{"formula": "Fe5Si3O12", "sg": "Cc, No. 9", "xc": "r2SCAN+U and HSE06", "C44 [GPa]": 77.2, "C55 [GPa]": 61.8, "C66 [GPa]": 61.4, "C15 [GPa]": 1.2, "C25 [GPa]": 1.1, "C35 [GPa]": 2.1}
{"formula": "LaSi3N5", "sg": "P212121, No. 19", "xc": "r2SCAN", "C44 [GPa]": 103, "C55 [GPa]": 99.0, "C66 [GPa]": 127}
{"formula": "Ca2BiO2(AsO4)", "sg": "Cmc21", "xc": "r2SCAN", "C44 [GPa]": 35.8, "C55 [GPa]": 36.1, "C66 [GPa]": 14.5}
{"formula": "ordered BeTe0.6Se0.4", "sg": "I-4m2, No. 119", "xc": "r2SCAN", "C11 [GPa]": 137, "C12 [GPa]": 20.1, "C13 [GPa]": 43.4, "C33 [GPa]": 110, "C44 [GPa]": 57.5, "C66 [GPa]": 35.5}
{"formula": "MgNa4Ge2Se6", "sg": "C2, No. 5", "xc": "r2SCAN", "C44 [GPa]": 16.7, "C55 [GPa]": 21.1, "C66 [GPa]": 19.3, "C15 [GPa]": -0.6, "C25 [GPa]": 2.8, "C35 [GPa]": 0.0}
{"formula": "SnBe2GeP4", "sg": "I-4, No. 82", "xc": "r2SCAN", "C16 [GPa]": 0.3}
{"formula": "La2WO6 (lanthanum tungsten oxide)", "sg": "Pmn21, No. 31", "xc": "r2SCAN", "C44 [GPa]": 43.8, "C55 [GPa]": 59.9, "C66 [GPa]": 41.0}
{"formula": "SrCaCuO3", "sg": "Imm2", "xc": "r2SCAN and HSE06", "C11 [GPa]": 175, "C12 [GPa]": 48.3, "C13 [GPa]": 53.2, "C22 [GPa]": 239, "C23 [GPa]": 103, "C33 [GPa]": 245}
{"formula": "Cu2WSe4 (copper tungsten selenide)", "sg": "I-42m, No. 121", "xc": "r2SCAN+rVV10 and r2SCAN", "C11 [GPa]": 97.0, "C12 [GPa]": 14.8, "C13 [GPa]": 12.4, "C33 [GPa]": 29.8, "C44 [GPa]": 12.5, "C66 [GPa]": 22.9}
{"formula": "SrCaMgP2 (strontium calcium magnesium phosphide)", "sg": "Cmc21, No. 36", "xc": "r2SCAN+rVV10 and r2SCAN", "C11 [GPa]": 121, "C12 [GPa]": 37.7, "C13 [GPa]": 28.8, "C22 [GPa]": 96.9, "C23 [GPa]": 35.3, "C33 [GPa]": 55.9}
{"formula": "rhombohedral TaAgO3", "sg": "R3c, No. 161", "xc": "r2SCAN", "C11 [GPa]": 294, "C12 [GPa]": 115, "C13 [GPa]": 139, "C33 [GPa]": 279, "C44 [GPa]": 67.7, "C14 [GPa]": -18.5}
{"formula": "CaY2HfO6 (calcium yttrium hafnium oxide)", "sg": "R3, No. 146", "xc": "r2SCAN", "C11 [GPa]": 267, "C12 [GPa]": 131, "C13 [GPa]": 86.5, "C33 [GPa]": 182, "C44 [GPa]": 66.4, "C14 [GPa]": 8.4}